First-principles data

Formula, Space group, Case, Method, Remark, Result
PtNi3(11-20) surface, R-3m, 6.5 Å thin film, LDA, -, net magnetic moment 0.60 μB/atom
CoNi2Ga, P4/mmm, -, SevenNet-l3i5 (machine-learned potential), -, energy of mixing from Co3Ga and Ni3Ga in the Pm-3m structure 8.811 meV/atom
ScMo2In4, I4/mmm, -, HSE06, -, bulk modulus 122 GPa
HfSe3, -, "S(Se) center (3-fold site) in a sheet, substitution level 1/48", r2SCAN, -, ionization energy 5.59 eV
FeGe2, -, "(100) film, around 9 angstroms thick, outermost germanium swapped out for lead", PBEsol+DMFT, -, largest lasting moment of a d shell in the paramagnet 1.074 μB; largest instantaneous moment of a d shell 1.975 μB; mass enhancement of the quasiparticles 2.386
CrMnSe4, P2/m, -, LDA, doubtful: it includes the strain energy of another functional's geometry, formation energy -0.38 eV/atom
TiV5W2, I4/mmm, "Hf(Ti) center, substitution level 1/4", r2SCAN, -, density of states within about 0.4 eV of the Fermi level 1.350 states/eV per atom
Ca3Zn2Ge4, C2/m, -, r2SCAN, -, shortest distance between two atoms 2.523 Å
Ni3InSnSe2, R-3m, "neutral Se interstitial, 28-atom cell", PBEsol, -, density of states within about 0.4 eV of the Fermi level 0.466 states/eV per atom
C15 ZrMo2, Fd-3m, "Nb(Zr) center, substitution level 1/8", HSE06, doubtful: it includes the strain energy of another functional's geometry, substitution energy 0.50 eV
Co3NiCu2(11-20) surface, P-6m2, 7.4 Å thin film, PBEsol, -, work function 4.50 eV
TiAsS4, P2/m, -, rev-vdW-DF2, -, density of states within about 0.2 eV of the Fermi level 0.481 states/eV per atom
GaTaO4, Pbcn, -, mBEEF, doubtful: it includes the strain energy of another functional's geometry, formation energy -2.61 eV/atom
SrCaPtAl(11-20) surface, R3m, 8.6 Å thin film, TM, -, work function 3.18 eV
Ti3TaGa2C2, P3m1, "Si(C) center (next to 6 Ti), substitution level 1/8", r2SCAN, -, density of states within about 0.4 eV of the Fermi level 0.365 states/eV per atom
HfPdIn2, P4/mmm, "Zn(In) center, substitution level 1/16", r2SCAN, -, lattice constant a 3.181 Å; lattice constant c 7.579 Å; mean distance from the doped site to its 13 nearest neighbours 3.015 Å; change in volume per atom -1.056 %